Calculated properties

r2SCAN predicts that an O atom (bonded to 4 In; 3.65 Å from the defect) at an O vacancy (charge 0; the missing O was bonded to 3 In; nearest metals In at 1.5 Å, In at 1.9 Å, In at 2.7 Å, In at 2.8 Å and Zn at 2.9 Å) in amorphous In-Zn mixed oxide with a molar In-to-Zn ratio of 5:1 (remark: not checked against measurements; a learned potential made the glass; with the core hole its sign may differ) has an O 1s binding energy shift in the initial-state approximation, relative to the O mean in the pristine film of 0.21 eV and an initial-state contribution to the O 1s binding energy shift, referenced to the same atom with no defect present of 0.11 eV. r2SCAN gives an O atom (bonded to 2 In and 1 Ga; 3.10 Å from the defect) at interstitial H (charge +1; as a hydroxyl; nearest metals Ga at 2.4 Å, Ga at 2.5 Å, Ga at 2.9 Å, Ga at 2.9 Å and In at 3.4 Å) in a-InGaZnO (In:Ga:Zn = 2:3:1) (remark: not checked against measurements; a learned potential made the glass; without the cell's charged background, about 0.2 eV higher per unit of positive charge; with the core hole its sign may differ) an O 1s binding energy shift in the initial-state approximation, relative to the O mean in the pristine film of -0.55 eV and an initial-state contribution to the O 1s binding energy shift, referenced to the same atom with no defect present of -0.21 eV. r2SCAN gives an O atom (bonded to 2 In and 2 Zn; 3.26 Å from the defect) at an O vacancy with one H 2.4 Å away (charge -1; as H on metal; the missing O was bonded to 1 In and 3 Zn; the metals nearest to the vacant site are In at 1.7 Å, Zn at 1.8 Å, Zn at 2.0 Å, Zn at 2.3 Å and In at 3.3 Å) in amorphous In-Zn mixed oxide with a molar In-to-Zn ratio of 1:3 (remark: not checked against measurements; a learned potential made the glass; it may ionize in a larger cell; metals trap two of the electrons, and in HSE06 such forms are almost never as stable as charge +1; without the cell's charged background, about 0.2 eV higher per unit of positive charge; with the core hole its sign may differ) an O 1s binding energy shift in the initial-state approximation, relative to the O mean in the pristine film of -0.12 eV and an initial-state contribution to the O 1s binding energy shift, referenced to the same atom with no defect present of -0.28 eV. r2SCAN predicts that an O atom (bonded to 1 In, 1 Ga and 1 Zn; 3.04 Å from the defect) at interstitial H (charge +1; as a hydroxyl; nearest metals Zn at 2.4 Å, Ga at 2.6 Å, Zn at 2.6 Å, Zn at 2.7 Å and In at 2.8 Å) in a-InGaZnO (In:Ga:Zn = 5:1:6) (remark: not checked against measurements; a learned potential made the glass; without the cell's charged background, about 0.2 eV higher per unit of positive charge; with the core hole its sign may differ) has an O 1s binding energy shift in the initial-state approximation, relative to the O mean in the pristine film of 0.43 eV and an initial-state contribution to the O 1s binding energy shift, referenced to the same atom with no defect present of 0.17 eV. r2SCAN gives an O atom (bonded to 3 In; 2.52 Å from the defect) at an O vacancy holding one H (charge -1; as H on metal; the missing O was bonded to 4 In; nearest metals In at 1.7 Å, In at 2.4 Å, In at 2.5 Å, In at 2.5 Å and Zn at 2.8 Å) in amorphous In-Zn mixed oxide with a molar In-to-Zn ratio of 2:1 (remark: not checked against measurements; a learned potential made the glass; it may ionize in a larger cell; metals trap two of the electrons, and in HSE06 such forms are almost never as stable as charge +1; includes a lasting rearrangement of the glass; without the cell's charged background, about 0.2 eV higher per unit of positive charge; with the core hole its sign may differ) an O 1s binding energy shift in the initial-state approximation, relative to the O mean in the pristine film of 0.05 eV and an initial-state contribution to the O 1s binding energy shift, referenced to the same atom with no defect present of 0.33 eV. r2SCAN gives an O atom (neighbours Ga at 1.88 Å (which has 3 O), In at 2.10 Å (5 O), In at 2.15 Å (5 O); 3.01 Å from the defect) at an O vacancy with one H 2.3 Å away (charge -1; as H on metal; the missing O was bonded to 1 In and 2 Ga; the metals nearest to the vacant site are Ga at 1.7 Å, In at 1.7 Å, Ga at 2.2 Å, Zn at 3.2 Å and In at 3.2 Å) in a-InGaZnO (In:Ga:Zn = 2:1:1) (remark: not checked against measurements; a learned potential made the glass; it may ionize in a larger cell; metals trap two of the electrons, and in HSE06 such forms are almost never as stable as charge +1; without the cell's charged background, about 0.2 eV higher per unit of positive charge; with the core hole its sign may differ) an O 1s binding energy shift in the initial-state approximation, relative to the O mean in the pristine film of 0.01 eV and an initial-state contribution to the O 1s binding energy shift, referenced to the same atom with no defect present of -0.45 eV. r2SCAN predicts that an O atom (bonded to 4 Ga; 3.93 Å from the defect) at an O vacancy (charge +2; the missing O was bonded to 3 Ga; nearest metals Ga at 2.1 Å, Ga at 2.1 Å, Ga at 2.2 Å, Ga at 3.1 Å and Ga at 3.1 Å) in glassy Ga<sub>2</sub>O<sub>3</sub> (remark: not checked against measurements; a learned potential made the glass; without the cell's charged background, about 0.2 eV higher per unit of positive charge; with the core hole its sign may differ) has an O 1s binding energy shift in the initial-state approximation, relative to the O mean in the pristine film of 0.64 eV and an initial-state contribution to the O 1s binding energy shift, referenced to the same atom with no defect present of 0.43 eV. r2SCAN gives an O atom (bonded to 2 In and 2 Ga; 2.99 Å from the defect) at an O vacancy holding one H (charge -1; as H on metal; the missing O was bonded to 2 Ga and 1 Zn; nearest metals Ga at 1.5 Å, Ga at 1.5 Å, Zn at 2.1 Å, Zn at 3.5 Å and Zn at 3.6 Å) in a-InGaZnO (In:Ga:Zn = 1:4:1) (remark: not checked against measurements; a learned potential made the glass; metals trap two of the electrons, and in HSE06 such forms are almost never as stable as charge +1; without the cell's charged background, about 0.2 eV higher per unit of positive charge; with the core hole its sign may differ) an O 1s binding energy shift in the initial-state approximation, relative to the O mean in the pristine film of 0.30 eV and an initial-state contribution to the O 1s binding energy shift, referenced to the same atom with no defect present of -0.34 eV. r2SCAN predicts that an O atom (bonded to 1 In and 2 Ga; 3.34 Å from the defect) (the lower in shift of 2 such) at an O vacancy (charge 0; the missing O was bonded to 3 In and 1 Ga; nearest metals In at 1.7 Å, Ga at 2.1 Å, In at 2.3 Å, In at 2.4 Å and Ga at 3.0 Å) in amorphous In-Ga mixed oxide with a molar In-to-Ga ratio of 1:2 (remark: not checked against measurements; a learned potential made the glass; with the core hole its sign may differ) has an O 1s binding energy shift in the initial-state approximation, relative to the O mean in the pristine film of -0.45 eV and an initial-state contribution to the O 1s binding energy shift, referenced to the same atom with no defect present of 0.05 eV. r2SCAN gives an O atom (bonded to 3 In; 2.96 Å from the defect) at interstitial H (charge +1; as a hydroxyl; nearest metals In at 2.7 Å, In at 2.7 Å, In at 2.7 Å, In at 3.2 Å and In at 3.2 Å) in a-InGaZnO (In:Ga:Zn = 10:1:1) (remark: not checked against measurements; a learned potential made the glass; the structure isn't a minimum in HSE06; without the cell's charged background, about 0.2 eV higher per unit of positive charge; with the core hole its sign may differ) an O 1s binding energy shift in the initial-state approximation, relative to the O mean in the pristine film of -0.69 eV and an initial-state contribution to the O 1s binding energy shift, referenced to the same atom with no defect present of 0.08 eV. r2SCAN predicts that an O atom (bonded to 1 In and 2 Ga; 3.50 Å from the defect) at an O vacancy holding one H (charge -1; as H on metal; the missing O was bonded to 4 Zn; nearest metals Zn at 1.6 Å, Zn at 1.8 Å, Zn at 1.8 Å, Zn at 2.3 Å and Zn at 3.1 Å) in a-InGaZnO (In:Ga:Zn = 1:3:6) (remark: not checked against measurements; a learned potential made the glass; metals trap two of the electrons, and in HSE06 such forms are almost never as stable as charge +1; without the cell's charged background, about 0.2 eV higher per unit of positive charge; with the core hole its sign may differ) has an O 1s binding energy shift in the initial-state approximation, relative to the O mean in the pristine film of 0.30 eV and an initial-state contribution to the O 1s binding energy shift, referenced to the same atom with no defect present of -0.07 eV. r2SCAN gives an O atom (bonded to 4 Zn; 3.08 Å from the defect) at an O vacancy (charge 0; the missing O was bonded to 1 In and 3 Zn; nearest metals Zn at 1.7 Å, In at 1.8 Å, Zn at 2.1 Å, Zn at 2.2 Å and Zn at 3.2 Å) in amorphous In-Zn oxide (In:Zn = 1:5) (remark: not checked against measurements; a learned potential made the glass; includes a lasting rearrangement of the glass; with the core hole its sign may differ) an O 1s binding energy shift in the initial-state approximation, relative to the O mean in the pristine film of 0.81 eV and an initial-state contribution to the O 1s binding energy shift, referenced to the same atom with no defect present of 0.23 eV.